Calculated properties

With rev-vdW-DF2, we obtain for C [R-3m] (-3% biaxial strain in the (0001) plane) a strain normal to the (0001) plane of -0.825 %.
Calculations on AlInO3 [R3m, #160] (-1% biaxial strain in the (0001) plane) with PBEsol yield a strain normal to the (0001) plane of 0.812 %.